Computed values

Formula  Space group  Theory  Result
monoclinic Ga2O3  -  DD-RSH-CAM with spin-orbit coupling  calculated DD-RSH-CAM minimum direct gap minus fundamental gap 0.00 eV
BaGeO3  P212121  harmonic phonons in HSE06 (as a correction to r2SCAN's)  average vibrational frequency calculated with the HSE06 hybrid functional 334 cm-1; vibrational zero-point energy (ZPE) with the HSE06 hybrid functional 62.1 meV atom⁻¹; phonon ω_min over cell-doubling q (HSE06, < 0 if imaginary) 25 cm-1; phonon ω_max (HSE06) 847 cm-1; 1D u_rms (Ba, 0 K, HSE06) 0.0403 Å; ⟨F⟩_Ba (HSE06) 81.2 N/m